DFT results

TaMo4 intermetallic [I4/m], Hf incorporated on the Ta sublattice, 1 in 5 | optB88-vdW | density of states within about 0.4 eV of the Fermi level 0.530 states/eV per atom
palladium diselenide [Pa-3], Au incorporated on the Pd sublattice, 1 in 8 | r²SCAN | density of states within about 0.4 eV of the Fermi level 0.541 states/eV per atom
Be4TiV intermetallic [F-43m], neutral Ti vacancy, 24-atom cell | revPBE | density of states within about 0.4 eV of the Fermi level 0.694 states/eV per atom | spin polarisation near the Fermi level -24.02 % | net spin moment of the cell 5.425 μB | largest spin moment on one atom 0.921 μB
GeSiCSn [P3m1], neutral Ge-on-Si antisite defect, 36-atom cell | PBE | density of states within about 0.4 eV of the Fermi level 0.085 states/eV per atom